Relaxed structures from a DFT study of interstitial O near the interface of SiO2 on Si(001) (model 2)

They can include metastable forms and reference structures, such as a clean host or a free molecule. Learned potentials proposed many of the starting structures, and made any amorphous part.

A periodic cell (H12O169Si334), relaxed in HSE06:
515
Lattice="12.1738 12.1738 0 -12.1738 12.1738 0 0.0833 -0.0539 29.9199" pbc="T T T"
H -0.073 8.156 0.074
H -0.081 20.328 0.072
Si -3.124 6.942 0.232
Si -3.13 19.115 0.238
Si -5.144 10.744 0.553
Si 7.029 10.743 0.552
Si 4.105 5.25 0.687
O -4.337 7.925 0.69
O 7.829 7.922 0.693
Si 4.101 17.422 0.684
Si -11.245 12.576 0.838
Si 0.929 12.577 0.838
O -3.578 5.57 0.954
O -3.583 17.742 0.958
Si -2.123 3.007 1.113
O 3.885 6.798 1.09
Si -1.029 7.746 1.115
Si -2.122 15.18 1.113
O 3.878 18.969 1.086
Si -1.033 19.919 1.116
Si 0.011 4.096 1.239
O -10.134 11.424 1.169
O 2.04 11.425 1.171
H -8.648 13.395 1.166
H 3.525 13.395 1.159
Si -7.262 13.926 1.246
Si 4.911 13.925 1.241
Si 0.011 16.271 1.238
Si -1.265 11.636 1.286
Si 10.908 11.636 1.284
O 2.981 9.097 1.907
O 2.979 21.27 1.905
Si -4.865 8.843 1.959
Si 7.305 8.843 1.961
Si -6.022 12.221 2.228
Si 6.149 12.22 2.227
Si 1.125 2.333 2.309
Si -3.443 4.588 2.255
Si 1.125 14.508 2.309
Si -3.445 16.757 2.256
Si 3.539 7.651 2.435
Si -7.436 15.929 2.383
Si 4.735 15.927 2.381
Si 3.537 19.824 2.432
Si -0.131 6.064 2.486
Si -1.184 9.647 2.486
Si -9.664 10.56 2.471
Si 2.51 10.56 2.474
Si -2.254 13.32 2.501
Si 9.919 13.319 2.499
Si -0.133 18.238 2.486
Si -1.186 21.821 2.486
Si -6.59 8.004 3.52
Si 5.583 8.005 3.527
Si 6.732 16.441 3.548
Si -3.147 9.188 3.635
Si 9.024 9.185 3.634
Si -7.821 11.493 3.622
Si 4.353 11.492 3.626
Si 7.927 12.829 3.648
Si -5.441 16.44 3.553
Si 2.953 3.001 3.686
Si 1.789 6.674 3.716
Si -4.244 12.832 3.652
Si 2.952 15.174 3.687
Si 1.788 18.846 3.715
Si -1.907 5.456 3.841
Si 0.633 10.217 3.844
Si -1.909 17.624 3.839
Si 0.632 22.39 3.841
Si -0.53 1.811 3.886
Si -0.529 13.985 3.888
Si -6.05 6.124 4.9
Si 6.124 6.122 4.906
Si -7.239 9.715 5.025
Si 4.933 9.714 5.032
Si -3.684 10.992 5.03
Si 8.484 10.989 5.027
Si -8.497 13.335 4.979
Si 3.673 13.334 4.982
Si -4.869 14.647 5.003
Si 7.301 14.646 4.997
Si -2.548 19.517 5.05
Si 2.387 4.833 5.055
Si -2.543 7.351 5.055
Si 0.044 12.102 5.138
Si 2.385 17.006 5.056
Si 0.043 24.275 5.135
Si -1.207 3.651 5.169
Si 1.217 8.424 5.18
Si -1.206 15.824 5.172
Si 1.216 20.597 5.178
Si 4.285 5.474 6.312
Si 4.286 17.649 6.308
Si -4.328 6.703 6.406
Si -0.68 7.885 6.44
Si -9.073 9.091 6.405
Si 3.098 9.09 6.413
Si -5.475 10.361 6.409
Si 6.699 10.356 6.415
Si -1.84 11.536 6.413
Si 10.329 11.531 6.404
Si -10.282 12.734 6.417
Si 1.889 12.733 6.424
Si -6.691 14.001 6.357
Si 5.482 13.997 6.354
Si -3.067 15.203 6.436
Si 9.103 15.201 6.427
Si -4.326 18.871 6.413
Si -0.684 20.046 6.429
Si 0.614 4.269 6.49
Si 0.614 16.439 6.494
Si 3.675 7.265 7.748
Si -6.08 12.185 7.742
Si 6.088 12.181 7.743
Si -7.296 15.831 7.719
Si 4.877 15.828 7.713
Si 3.677 19.441 7.743
Si 1.249 2.395 7.767
Si -3.684 4.87 7.756
Si -0.037 6.086 7.819
Si -4.905 8.531 7.765
Si 7.27 8.523 7.773
Si -1.239 9.725 7.787
Si -9.692 10.917 7.771
Si 2.477 10.916 7.779
Si -2.438 13.364 7.768
Si 9.729 13.359 7.756
Si 1.245 14.567 7.775
Si -3.679 17.043 7.77
Si -0.038 18.257 7.82
Si -1.25 21.883 7.768
Si -0.596 1.772 9.099
Si 3.064 3.034 9.114
Si -1.869 5.459 9.141
Si 1.828 6.711 9.122
Si -6.716 7.916 9.129
Si 5.457 7.909 9.136
Si -3.079 9.123 9.117
Si 9.101 9.109 9.123
Si 0.618 10.328 9.12
Si -7.883 11.572 9.119
Si 4.286 11.564 9.124
Si 7.915 12.749 9.109
Si -4.255 12.756 9.115
Si -0.596 13.95 9.123
Si 3.067 15.203 9.111
Si -5.491 16.42 9.129
Si 6.681 16.42 9.119
Si 1.831 18.883 9.115
Si 0.611 22.481 9.083
Si -1.86 17.631 9.158
Si -1.247 3.593 10.438
Si 2.443 17.041 10.443
Si 2.438 4.87 10.453
Si -6.081 6.096 10.466
Si 6.094 6.094 10.479
Si -2.467 7.317 10.469
Si 1.225 8.529 10.509
Si 4.861 9.747 10.491
Si -7.305 9.758 10.485
Si -3.649 10.945 10.492
Si 8.516 10.933 10.484
Si 0.015 12.13 10.511
Si -8.504 13.378 10.489
Si 3.663 13.371 10.489
Si -4.889 14.561 10.466
Si 7.282 14.558 10.453
Si -1.239 15.771 10.467
Si -2.452 19.486 10.493
Si 1.227 20.705 10.494
Si 0.002 24.277 10.458
Si 0.58 4.243 11.755
Si 4.269 5.474 11.816
Si -4.272 6.728 11.84
Si -0.654 7.943 11.824
Si -5.483 10.373 11.837
Si 6.687 10.356 11.838
Si 10.361 11.498 11.843
Si -10.337 12.683 11.806
Si -3.068 15.138 11.821
Si 9.11 15.126 11.798
Si 0.606 16.418 11.77
Si 4.271 17.651 11.803
Si -0.624 20.112 11.841
Si -9.13 9.184 11.856
Si 3.046 9.172 11.876
Si -1.813 11.502 11.875
Si 1.855 12.733 11.87
Si -6.689 13.976 11.874
Si 5.483 13.96 11.854
Si -4.268 18.899 11.855
Si 1.177 2.365 13.026
Si -3.685 4.816 13.069
Si -0.094 6.069 13.083
Si 1.245 14.613 13.125
Si -3.692 16.998 13.106
Si -0.035 18.24 13.104
Si 3.691 19.506 13.123
Si 3.7 7.322 13.15
Si -4.825 8.602 13.204
Si 7.346 8.594 13.221
Si 6.025 12.12 13.246
Si -2.469 13.311 13.209
Si 9.693 13.293 13.188
Si -7.277 15.839 13.188
Si 4.902 15.826 13.156
Si -1.19 9.715 13.319
Si -9.739 10.944 13.333
Si 2.427 10.939 13.343
Si -6.142 12.131 13.26
Si -1.174 21.91 13.296
Si 1.748 6.758 14.315
Si -9.175 15.094 14.345
Si -0.598 1.775 14.419
Si -1.92 5.416 14.44
Si -0.577 13.969 14.439
Si -1.878 17.589 14.431
Si 1.808 18.917 14.361
Si 5.527 7.943 14.535
Si -6.654 7.957 14.492
Si 3.08 15.212 14.475
Si 6.737 16.429 14.51
Si -4.31 12.701 14.597
Si 7.861 12.673 14.578
Si -5.447 16.477 14.574
Si -3.043 9.169 14.687
Si 9.159 9.185 14.663
Si -7.906 11.504 14.745
Si 4.263 11.509 14.733
Si 0.607 10.335 14.768
Si 0.612 22.529 14.755
Si 2.333 4.838 15.439
Si -1.25 3.572 15.744
Si 2.555 17.158 15.66
Si -5.813 6.199 15.787
Si -2.774 7.112 15.838
Si 7.377 14.593 15.826
Si -1.195 15.775 15.768
Si -2.653 19.326 15.808
Si -8.522 13.478 15.926
Si 3.652 13.462 15.939
Si -4.776 14.628 15.855
Si -5.674 18.445 15.903
Si -0.018 0.157 16.003
O 3.823 5.207 16.035
Si 1.182 8.329 15.975
Si -0.023 12.318 16
Si 1.196 20.536 15.958
Si -7.301 9.566 16.099
Si 4.864 9.593 16.097
Si -3.685 10.989 16.143
Si 8.494 10.975 16.139
O -4.302 6.652 16.406
O -4.153 18.894 16.435
Si 0.552 4.452 16.908
Si 0.629 16.662 16.922
Si 4.237 18.204 16.994
Si -0.689 7.28 17.102
Si -0.63 19.479 17.106
Si 4.504 6.153 17.212
Si 10.103 12.441 17.224
Si -2.067 12.451 17.227
Si 5.547 14.149 17.176
Si -6.627 14.19 17.185
Si -2.819 14.78 17.177
Si 9.317 14.753 17.157
Si 3.258 8.25 17.302
Si -10.375 13.124 17.329
Si 1.787 13.098 17.327
Si 3.235 20.391 17.272
Si -5.42 9.961 17.528
Si 6.751 9.956 17.529
O -0.071 5.837 17.552
O -0.017 18.036 17.567
O 5.318 15.505 18.043
O -6.844 15.504 18.119
H -10.008 12.003 18.229
H 2.163 11.976 18.222
O -6.218 13.003 18.205
O 5.988 13.011 18.238
Si 1.488 3.052 18.488
O -0.846 8.053 18.511
Si 1.469 15.19 18.492
O -0.848 20.234 18.516
O -3.075 3.356 18.611
O -3.035 15.541 18.64
Si 4.281 16.578 18.666
Si 4.349 4.434 18.778
O 3.015 8.541 18.909
O 3.006 20.667 18.88
O 2.904 3.72 18.964
Si -6.167 11.607 18.996
Si 6.02 11.602 19.011
O 2.903 15.788 19.004
O -2.228 10.16 19.149
O 9.934 10.155 19.151
Si -4.887 8.409 19.346
Si 7.269 8.384 19.345
O -3.336 7.865 19.428
Si -1.672 11.659 19.383
Si 10.501 11.651 19.383
O -3.349 20.034 19.436
O -5.911 7.142 19.497
O 6.246 7.102 19.5
Si -1.917 8.639 19.54
Si -1.927 20.808 19.543
O -7.639 11.348 19.626
O 4.544 11.347 19.634
O 0.554 2.992 19.808
O -0.107 11.704 19.848
O 0.496 15.135 19.785
O -0.105 23.87 19.837
O 4.893 17.115 20.061
O 4.919 4.889 20.221
O -5.112 11.725 20.222
O 7.075 11.699 20.239
Si -3.254 15.39 20.242
Si 8.913 15.376 20.216
Si 2.957 8.324 20.514
O 7.915 14.148 20.508
O -4.267 14.168 20.513
Si 2.943 20.481 20.489
H -5.109 9.236 20.554
H 7.023 9.201 20.555
O -2.53 12.24 20.628
O 9.655 12.229 20.637
Si 5.392 18.535 20.638
Si 5.407 6.357 20.699
O -9.839 12.186 20.793
O 2.337 12.181 20.796
O -1.825 2.886 20.875
O -1.839 15.062 20.94
O 1.446 20.061 20.934
O -3.907 4.485 20.97
O 4.088 7.256 21.003
O 1.461 7.899 20.952
O -1.178 8.652 20.965
Si -8.519 11.251 20.971
Si 3.665 11.26 20.982
Si -4.053 12.646 21.006
Si 8.132 12.632 21.015
O -3.901 16.681 20.983
O 4.079 19.426 20.988
O -1.193 20.818 20.969
Si -0.252 2.774 21.178
O -8.938 9.717 21.199
O 3.261 9.725 21.239
Si -11.417 12.111 21.156
Si 0.76 12.11 21.166
Si -0.256 14.941 21.189
O 0.189 1.328 21.738
Si 0.038 7.906 21.724
Si 0.032 20.077 21.722
O -0.448 6.374 21.82
O 0.199 13.501 21.755
O -0.457 18.547 21.834
O -5.847 5.982 21.914
O -5.797 18.216 21.962
O -7.632 11.695 22.235
O 4.553 11.727 22.236
O 0.094 3.85 22.312
O 0.635 10.99 22.294
O 0.131 16.03 22.297
Si -4.793 16.979 22.317
Si 7.356 16.951 22.292
O 0.631 23.169 22.287
H -4.238 12.499 22.451
H 7.948 12.496 22.461
O 6.594 15.586 22.741
O -5.57 15.62 22.756
Si -0.17 5.287 22.968
Si -0.15 17.457 22.97
O 0.127 8.638 23.175
O 0.134 20.816 23.168
O -3.917 5.209 23.573
Si 0.054 10.211 23.563
O -3.882 17.394 23.593
Si 0.056 22.388 23.557
O 1.149 5.772 23.738
O -7.171 13.74 23.718
O 1.17 17.951 23.733
O -1.457 10.74 23.809
O 10.718 10.738 23.807
Si -7.559 12.181 23.766
Si 4.611 12.182 23.777
O 4.985 13.744 23.759
O -1.364 5.316 24.036
Si -6.05 14.826 24.084
Si 6.125 14.82 24.089
O -1.329 17.464 24.056
O -9.004 11.936 24.447
O 3.163 11.919 24.444
Si -2.753 4.796 24.625
O -6.445 11.394 24.614
O 5.726 11.386 24.616
Si -2.724 16.962 24.644
O -2.614 3.186 24.757
O -3.96 10.629 24.791
O 8.214 10.632 24.792
O 7.346 14.043 24.83
O -4.83 14.052 24.83
O -2.604 15.351 24.768
O 0.981 10.498 24.862
O 0.986 22.682 24.853
O 3.229 5.227 25.039
O 5.605 6.347 24.966
O -5.845 8.877 24.972
O 6.333 8.871 24.969
Si -2.443 11.093 25.04
Si 9.732 11.095 25.037
O 3.242 17.395 25.037
O 5.612 18.53 24.965
O -6.709 15.909 25.072
O 5.492 15.923 25.072
Si 1.645 5.402 25.212
O -2.514 12.708 25.234
O 9.666 12.712 25.227
Si 1.66 17.576 25.21
Si -5.443 10.39 25.359
Si 6.732 10.385 25.359
Si 4.739 5.092 25.505
Si -9.78 10.995 25.497
Si 2.391 10.983 25.501
Si -3.334 14.089 25.457
Si 8.844 14.092 25.452
Si 4.752 17.272 25.504
O 0.972 3.981 25.641
O 0.988 16.153 25.635
Si -6.133 7.601 25.898
Si 6.045 7.593 25.894
O -8.865 9.724 25.898
O 3.307 9.712 25.9
O -2.997 5.471 26.079
O -2.971 17.635 26.098
O 1.266 6.622 26.211
O -1.861 10.186 26.242
O 1.277 18.793 26.211
O -1.86 22.364 26.24
O -9.269 14.627 26.572
O 2.91 14.618 26.591
O -4.805 19.406 26.742
Si 1.375 2.912 26.795
O -4.816 7.242 26.758
O 0.451 13.736 26.849
Si 1.38 15.086 26.795
O 0.444 1.564 26.854
O -7.337 7.906 26.928
O 4.847 7.903 26.93
O -10.038 11.766 26.888
O 2.138 11.757 26.89
O 6.66 10.544 26.987
O -5.514 10.55 26.987
O -3.409 14.383 27.04
O 8.776 14.386 27.035
O 4.739 5.146 27.12
O 4.746 17.324 27.119
H -8.558 14.807 27.192
H 3.624 14.827 27.198
Si -3.909 6.023 27.296
Si -8.451 9.001 27.293
Si 3.728 8.993 27.295
Si -3.903 18.191 27.297
O -0.154 8.509 27.516
O -0.159 20.679 27.509
Si 1.086 7.432 27.601
Si -1.046 9.879 27.589
Si 1.087 19.607 27.598
Si -1.046 22.051 27.587
Si -11.276 12.406 27.692
Si 0.9 12.405 27.691
O -4.873 16.976 27.778
O 7.304 16.978 27.783
O 2.424 8.29 27.936
O -0.17 11.212 27.869
O 2.418 20.475 27.933
O -0.167 23.382 27.871
O -6.753 15.083 28.104
O 5.42 15.084 28.102
O 1.157 3.694 28.175
O 1.146 15.873 28.169
Si -6.407 16.672 28.165
Si 5.769 16.673 28.166
O -7.753 10.041 28.332
O 4.422 10.038 28.332
O -6.689 12.459 28.291
O 5.488 12.457 28.288
Si -6.345 10.864 28.37
Si 5.829 10.861 28.369
O -3.038 6.584 28.545
O -2.887 12.326 28.532
O 9.288 12.328 28.53
Si -3.307 13.888 28.557
Si 8.87 13.89 28.553
O -3.043 18.758 28.551
O 0.912 6.281 28.744
O 0.915 18.459 28.744
O -2.167 9.79 28.778
O -2.168 21.964 28.775
Si -6.323 13.838 29.061
Si 5.851 13.837 29.057
O -10.905 12.904 29.189
O 1.27 12.904 29.189
Si 1.302 4.796 29.322
O -4.731 13.976 29.307
O 7.444 13.979 29.299
Si 1.3 16.971 29.319
O -2.319 2.651 29.426
O -2.32 14.823 29.426
Si -2.779 11.09 29.608
Si 9.394 11.09 29.606
O -6.698 17.293 29.617
O 5.474 17.292 29.619
O 2.862 4.741 29.799
O 2.862 16.91 29.79
